Simulation summary

Ba2SrMoO6 (space group P21/c); r2SCAN; mass density: 5.83 g/cc; signed distance to the hull of all other phases (positive above): -16 meV per atom; crystal binding energy relative to isolated atoms: 5.72 eV per atom